Computed values

[HSE06-D3//r²SCAN+rVV10] acetic acid adsorbed on bare amorphous InGaZnO4, coverage 0.86 per nm², intact (remark: not checked against measurements; one small patch, and a learned potential made the glass; at best metastable, as a reacted form is lower in r2SCAN+rVV10): adsorption energy, negative when adsorption is favourable = -1.71 eV